DFT results

| crystal | space group | system | method | remark | result |
|---|---|---|---|---|---|
| tetragonal HfSiO₄ | I4₁/amd, tetragonal | H-P pair (Hᵢ–P_{Si}), charge -1, spin 1/2, about C1 symmetry, nucleus: O with 1 Si at 1.63 Å and 2 Hf at 2.12 to 2.27 Å, 3.17 Å from the atom with the most spin | r²SCAN on HSE06 geometries | this charge is never the stable one | net spin on the atom (in its Voronoi cell) 0.030 electrons |
| amorphous In-Ga-Zn oxide (In:Ga:Zn = 1:4:1) | - | O atom (neighbours Zn at 1.95 Å (which has 5 O), Zn at 1.97 Å (4 O), Zn at 2.09 Å (4 O), In at 2.12 Å (5 O)), defect-free, quenched sample 4, 1 eV broadening, energy scale calibrated to ZnO's measured peak | LAK with a full core hole on r²SCAN geometries | not checked against measurements; a learned potential made the glass | peak cross-section of the O K-edge absorption (1st of 4 peaks) 0.95 Mb; peak cross-section of the O K-edge absorption (2nd of 4 peaks) 0.86 Mb; peak cross-section of the O K-edge absorption (3rd of 4 peaks) 0.51 Mb; peak cross-section of the O K-edge absorption (4th of 4 peaks) 0.50 Mb |
| product complex of the gas-phase ligand exchange Cu(P(CH3)3)(acac) + Al(CH3)3 → Cu(P(CH3)3)(CH3) + Al(acac)(CH3)2 | - | singlet; acac: acetylacetonate | PBE0-D3(BJ)//ωB97X-D3(BJ) | not checked against measurements | enthalpy at 298 K relative to the separated reactants -144.8 kJ/mol |
| rock-salt MgO | - | Fe incorporated on the Mg sublattice (Fe_{Mg}), charge +2, spin 2, about D4h symmetry, nucleus: O with 1 Fe at 2.09 Å and 5 Mg at 2.11 to 2.16 Å, 2.09 Å from the atom with the most spin, mean of 2 alike | r²SCAN on HSE06 geometries | - | quadrupole coupling eQVzz/h of ¹⁷O -1.97 MHz; net spin on the atom (in its Voronoi cell) 0.151 electrons |